Computed values

LDA on r2SCAN+rVV10 geometries predicts that a freestanding HfO₂ membrane with (010) faces and 6 cation layers, derived from the polar oIII polymorph (Pca2_1) (polar axis c, 2×1 cell, bare, doped with 1 Ti for Hf per 53 Å² cell, dopants in the second cation layer at the face with the higher vacuum level before doping) (remark: not checked against measurements) has an energy to dissolve rutile TiO₂ in the host and precipitate monoclinic HfO₂ of -0.277 eV per Ti and a vacuum-level shift on doping at the face where the level was initially higher minus that at the face where it was initially lower of -0.13 eV. r2SCAN on r2SCAN+rVV10 geometries gives a free-standing (010) film of 6 cation layers cut from polar orthorhombic (Pca21) Hf0.5Zr0.5O2 (polar axis c, Hf and Zr in alternate planes, 2×1 cell, bare, doped with 1 Ti for Hf per 53 Å² cell, dopants in the second cation layer) (remark: not checked against measurements) an energy to dissolve rutile TiO₂ in the host and precipitate monoclinic HfO₂ of -0.335 eV per Ti and a vacuum-level offset of the doped film minus that of the undoped film (dopant-side face relative to the opposite face) of -0.18 eV.